Crystal	Space group	Theory	Calculated least direct gap [eV]
NbO₂Br (niobium dioxide bromide)	Pmn2₁	HSE06	3.09